First-principles data

With transition-state theory on r2SCAN+rVV10, we obtain for the reaction [C5H7O2]* + RuCp2 → C5H5* + [C5H7O2]Ru(C5H5) (RuCp2 = bis(cyclopentadienyl)ruthenium) at a full inhibitor layer of acetylacetone (enol) (bound by Hacac + NH2* → C5H7O2* + NH3; 3.4 per nm²) on amorphous Si3N4 with surface densities of 4.3 NH2 and 4.3 NH per nm² (at a gas pressure of 10 Pa, in a 1.16 nm² simulation cell) (remark: not checked against measurements; from a constrained structure, not a true saddle; its edge-sharing tetrahedra may be unusually reactive; one patch of a glass that a learned potential made; the slab has a lower form; with estimated vibrations) a log10 of the forward prefactor in s⁻¹ at 250 °C, with the adsorbed state as the initial state of 11.8 and a base-10 logarithm of the unimolecular rate constant from the adsorbed state in s⁻¹ at 250 °C of -55.5.
Calculations on C on Si's site next to a vacancy of O in α-quartz SiO2 (space group P3221) (charge +1, spin 1/2, about C1 symmetry, nucleus: O with 1 C at 1.28 Å and 1 Si at 1.71 Å, 4.05 Å from the atom with the most spin) with r2SCAN on HSE06 geometries (remark: this charge is never the stable one) yield a ¹⁷O quadrupole coupling constant of -9.11 MHz and a Voronoi spin population of the atom of 0.009 electrons.
Calculations on the reaction Ir(CH2CHCH2)3* → Ir(CH2CHCH2)2* + CH2CHCH2* on Al/Ir-terminated IrAl(110) with optB88-vdW//rev-vdW-DF2 (remark: the same calculation in rev-vdW-DF2 missed its lab check; only an estimate, as no saddle converged) yield an activation barrier relative to the adsorbed reactant of 0.76 eV and an apparent activation energy relative to the gas-phase reactant of 0.00 eV.
Calculations on the reaction S(OH)2(g) → S(OH)(g) + OH(g) with ωB97M-V//ωB97X-D3(BJ) (remark: not checked against measurements) yield an energy required to break the bond at T = 0 K of 3.17 eV.